Computed values

formula  symmetry  case  theory  remark  result
GaMn₂Po  P4/nmm  -  r2SCAN meta-GGA  -  formation energy -0.19 eV/atom
AlZnMgLiTe₄  I4̄  -  r2SCAN+rVV10  -  volume 30.0 Å³/atom
InC2  C2/m  -  r2SCAN+rVV10  -  density 5.10 g/cm³; energy above competing phases 26 meV/atom; cohesive energy 6.00 eV/atom; states at Fermi level 0.17 per eV per atom
NiY₃O₆  Pnnm  -  r2SCAN+U  -  density 5.06 g/cm³; energy above competing phases 270 meV/atom
Y3GeTaCl5  P1  -  r2SCAN+rVV10  -  volume 27.1 Å³/atom
WTi₂N₂  P4/nmm  -  r2SCAN meta-GGA  -  shear modulus 165.7 GPa; Young's modulus 418 GPa
MoAl₂GaTe₆  P1  -  r2SCAN+rVV10  -  calculated band gap 0.30 eV
Cr₂SiO₄  Fddd  -  HSE06 hybrid DFT  -  formation energy -2.35 eV/atom
ReSi₁₈N₃₀H₁₁  P1  -  HSE06 hybrid DFT  -  calculated band gap 1.71 eV
Ni₅CaN₄  Pmm2  -  r2SCAN meta-GGA  -  net magnetic moment 0.14 μB/atom
ZrCrCoO₅  P1̄  -  r2SCAN+U  -  net magnetic moment 0.25 μB/atom
NiO  Fm3̄m  double counting: following, bands: pbesol, kelvin: 600  PBEsol+DMFT at 600 K  -  share of one kind of magnetic ion in the states at the poorer edge of the gap by DMFT 76 %
Co₆B  Cmcm  -  r2SCAN meta-GGA  -  energy above competing phases 23 meV/atom; cohesive energy 4.99 eV/atom; states at Fermi level 0.79 per eV per atom
Ru₂Sc₂Ba₅O₁₃ (0 1 0) surface  Cmcm  -  r2SCAN meta-GGA  -  surface energy 0.48 J/m2
Sr₅BaAs₃  P1̄  -  r2SCAN meta-GGA  the magnetic order is undecided  largest atomic moment 0.09 μB; magnetisation 0.00 T
WBa₃As₄  P4̄2₁c  -  r2SCAN meta-GGA  -  volume 32.5 Å³/atom
In₃SbS₄  I4̄2d  -  r2SCAN+rVV10  -  formation energy -0.59 eV/atom
WSnO₃  P1  -  r2SCAN+rVV10  -  net magnetic moment 0.00 μB/atom
TiSiOF₆  P2₁/c  -  r2SCAN+rVV10  -  formation energy -3.48 eV/atom
WAlLa₂N₅  P4/nmm  -  r2SCAN meta-GGA  -  formation energy -1.15 eV/atom
Sn₃GeTe₄  R3m  -  r2SCAN+rVV10  -  calculated band gap 0.40 eV
CrMgCuTe₃  P6₃mc  -  r2SCAN+rVV10  the magnetic order is undecided  largest atomic moment 3.40 μB; magnetisation 0.22 T; size of the spin polarisation at Fermi level 74 %; lead of parallel spins over the best other order 8 meV per magnetic atom
Sr2MoO5  P212121  -  r2SCAN meta-GGA  -  net magnetic moment 0.00 μB/atom
TiCa₃O₅  C2/m  -  r2SCAN meta-GGA  -  formation energy -3.30 eV/atom